DFT results

With hybrid DFT (HSE06), we obtain for AgCu5 in Cmmm a formation enthalpy of 0.0 eV atom⁻¹.